Simulation summary

Crystal & Space group & Case & Method & Phonon thermal conductivity along the a axis [W/m-K] & κL along b [W/m-K] & Lattice thermal conductivity along the c axis [W/m-K] \\
\hline
Ca₂Sn₃O₈ & P6₃mc & temperature: 600 K & r2SCAN & 3.8 & 3.8 & 2.0 \\
AlPTe₄ & P4̄2c & temperature: 300 K & r2SCAN+rVV10 & 0.93 & 0.93 & 0.63 \\